Q: What does r2SCAN on HSE06 geometries give for a vacancy of N next to interstitial H in h-BN [P63/mmc] (at the measured lattice, charge -1, spin 1/2, about Cs symmetry)?
A: The net spin on all the B atoms is 0.88 electrons, the net spin on all the H atoms is 0.04 electrons and the net spin on all the N atoms is 0.08 electrons.

Q: What does PBEsol on HSE06 geometries give for H_i-B_Si in quartz (SiO2) [P3_221] (charge -1, spin 1/2, about C1 symmetry) (remark: this charge is never the stable one)?
A: The net spin on all the B atoms is 0.00 electrons, the net spin on all the H atoms is 0.77 electrons, the net spin on all the O atoms is 0.21 electrons and the net spin on all the Si atoms is 0.01 electrons.

Q: What does HSE06 give for Fe_i-B_Si in Si-I (charge 0, spin 3/2, about C3v symmetry)?
A: The net spin on all the B atoms is 0.01 electrons, the net spin on all the Fe atoms is 2.72 electrons and the net spin on all the Si atoms is 0.26 electrons.

Task: estimate the DD-PBE0 on HSE06 geometries result for N_i-B_Ga in hexagonal GaN (charge +2, spin 1/2, about Cs symmetry).
Answer: net spin on all the B atoms -0.01 electrons, net spin on all the Ga atoms 0.10 electrons and net spin on all the N atoms 0.91 electrons

Task: estimate the HSE06 result for B on Si's site next to O on C's site in 4H-SiC [P63mc] (4H polytype, charge 0, spin 1/2, on the hexagonal site of C and the quasi-cubic site of Si, about Cs symmetry).
Answer: net spin on all the B atoms 0.27 electrons, net spin on all the C atoms 0.20 electrons, net spin on all the O atoms 0.03 electrons and net spin on all the Si atoms 0.50 electrons

Task: estimate the HSE06 result for C_Si-B_Si in beta-Si3N4 (charge +1, spin 1, about Cs symmetry).
Answer: net spin on all the B atoms -0.02 electrons, net spin on all the C atoms 0.00 electrons, net spin on all the N atoms 2.00 electrons and net spin on all the Si atoms 0.02 electrons